DFT results

Q: What does r²SCAN give for a Mn_Fe center (site 2 of 5) in NiCo2Fe5 (R3m) (site fraction 1/20)?
A: The substitution energy is -0.09 eV.

Q: What does SOGGA give for a Cd_Zn center (next to 6 Cu and 6 Zn) in Zn5Cu4 (I4/mmm) (site fraction 1/15) (remark: doubtful: it includes the strain energy of another functional's geometry)?
A: The substitution energy is 0.59 eV.

Q: What does PBEsol give for V substituting for Nb in FeNbGe2 (P4/nmm) (1 in 8)?
A: The substitution energy is 0.69 eV.

Q: What does HSE06 give for Ru substituting for V in Mg3V2O8 (Cmce) (1 in 4)?
A: The substitution energy is 7.29 eV.

Q: What does HSE06 give for Al substituting for Zn in SrNiCuZn (R3m) (1 in 8) (remark: doubtful: it includes the strain energy of another functional's geometry)?
A: The substitution energy is -0.62 eV.

Task: estimate the r²SCAN result for an In_Zn center (site 3 of 3) in Zn5Pd4Sr2 (Fmmm) (site fraction 1/15).
Answer: substitution energy 0.09 eV

Q: What does r2SCAN+rVV10+SOC give for V substituting for Ti in ZrTiCu (P4/nmm) (1 in 8) (remark: doubtful: it includes the strain energy of another functional's geometry)?
A: The substitution energy is 0.57 eV.

Task: estimate the r²SCAN result for a Ni_Nb center in B-Nb2O5 (site fraction 1/8).
Answer: substitution energy 10.05 eV

Task: estimate the r²SCAN result for a Ru_Ti center in Ti2C (I4_1/amd) (site fraction 1/16) (remark: doubtful: it includes the strain energy of another functional's geometry).
Answer: substitution energy 1.50 eV

Q: What does HSE06 give for a Sr_Y center (next to 7 Pd) in CuPd3Y4 (Pmm2) (site fraction 1/16)?
A: The substitution energy is 1.02 eV.

Task: estimate the rev-vdW-DF2 result for a Rb_Cs center in Cs2SbOF5 (I4mm) (site fraction 1/8).
Answer: substitution energy 0.15 eV

Q: What does r²SCAN give for I substituting for Se (3-fold site) in Ga5P3Se3 (Pm) (1 in 9) (remark: doubtful)?
A: The substitution energy is 1.93 eV.